Computed values

DFT-PBE gives CoGeTe (P21/c) a density of 7.84 g/cm³, an energy above competing phases of -9 meV/atom and a cohesive energy of 3.94 eV/atom.
r²SCAN+D4 gives LuO(OH) (lutetium oxyhydroxide) (P21/m) an energy of formation of -2.88 eV/atom.
r²SCAN+rVV10 gives Tl2SnTe5 (I4/mcm) a density of 7.24 g/cm³, an energy above competing phases of -1 meV/atom and a cohesive energy of 2.82 eV/atom. As measured, it has a density of 7.54 g/cm³ (tetragonal, directly measured density).
HSEsol predicts that GaTaO4 (I41md) has an energy of formation of -2.58 eV/atom.